Simulation summary

Sc2O2S (P-3m1, No. 164) was studied in PET-OMat-S+D3(BJ) (machine-learned potential), where its G_VRH equals 74.85 GPa, its polycrystalline Young's modulus (Hill) equals 191.0 GPa, its elastic stiffness constant C11 equals 235.8 GPa, its elastic stiffness constant C12 equals 102.4 GPa, its elastic stiffness constant C13 equals 94.53 GPa and its elastic stiffness constant C33 equals 225.7 GPa.
Within PET-OMat-S (machine-learned potential), monoclinic Cu2GeS3 (Cc) (+1.5% biaxial strain in the (001) plane, other dimensions held) is found to have a lowest q = 0 optical phonon frequency ν_opt (minus sign if imaginary) of 60.13 cm⁻¹.